First-principles data

Crystal	Method	Molar reaction enthalpy ΔrH at T = 298 K [kJ/mol]
gas-phase formation of SiH3Cl and HCl from SiH2Cl2 and H2 by protonolysis	r2SCAN-D4//ωB97X-D3(BJ)	87.7